compound	case	method	mean distance to the nearest neighbour [Å]	height between the outermost atoms [Å]	distance from a replaced site to the nearest atom of the rest of the film [Å]
TiSi2	thin film exposing the (010) face, ~10 Å thick, outermost Si replaced by Al	DFT-PBE	2.526	9.654	2.570